We ran HSE on a SrPtH4(001) slab in Immm (d_slab = 3.5 Å) and found that its theoretical VBM–CBM gap is 2.66 eV.
When a Ca3IrAl3Si2(10-10) slab in P-62m (d_slab = 11.8 Å) is calculated with GGA-PBEsol, the theoretical VBM–CBM gap is 0.00 eV.
When Cu2PS4 in I-42m is calculated with HSE, the theoretical VBM–CBM gap is 0.00 eV.
When a Rb2LiRhBr6(11-20) slab in P-3m1 (d_slab = 7.3 Å) is calculated with HISS, the theoretical VBM–CBM gap is 3.88 eV.